We ran r2SCAN, against HSE06's band edges on a Liᵢ center in rutile-type SiO₂ and found that its donor level below the CBM is 1.40 eV and its depth ΔE of the deepest defect level from the closer of Ec and Ev is 1.40 eV.